Calculated properties

1. tetragonal Cu3Pd(114) slab (space group I4/mmm): r2SCAN surface energy 1.5 J/m2
2. Ta9VO25 (space group I-4), (101) surface: r2SCAN surface energy 1.0 J/m2
3. β-WB(150) slab (space group Cmcm): r2SCAN surface energy 2.8 J/m2
4. tetragonal Cd2AsI(101) slab (space group I-42d): r2SCAN+rVV10 surface energy 0.3 J/m2